Computed values

Calculations on CsZnF3 [P63/mmc] with r2SCAN yield an atomic volume of 17.9 Å³/atom. Calculations on AlAsO3 [R-3] with r2SCAN+rVV10 yield a D_calc of 4.04 g/cm3, an E_hull (compound itself excluded from the hull) of 0 meV atom⁻¹ and a cohesive energy of 5.39 eV atom⁻¹. With r2SCAN+rVV10, we obtain for Ca3NPo(211) [Pm-3m] a surface energy γ of 0.54 J m⁻². With r2SCAN, we obtain for Li8Pd5H7 [I4mm] (no spin) an atomic volume of 10.1 Å³/atom. With r2SCAN+rVV10, we obtain for Li2MgS2 [P-3m1] a magnetic moment per atom of 0.00 μB per atom. Calculations on Lu3InTe5 [Pm] with r2SCAN+rVV10 yield a magnetic moment per atom of 0.00 μB per atom. With r2SCAN, we obtain for the (311) surface of Li3Pd [Fm-3m] a surface energy γ of 0.68 J m⁻². Calculations on ScAlO3 [R-3] with DD-r2SCANH yield an Eg^dir − Eg (DD-r2SCANH) of 0.10 eV. With r2SCAN, we obtain for Ir3P2(211) [P-4m2] a surface energy γ of 1.65 J m⁻². Calculations on RbCu4Sn2(0001) [R-3m] with r2SCAN yield a work function of 1.20 eV. With r2SCAN+rVV10, we obtain for AuAlI4 [I-4] a ΔHf of -0.47 eV atom⁻¹. With r2SCAN+D4, we obtain for Cu2HfBr6 [R-3] a magnetic moment per atom of 0.00 μB per atom.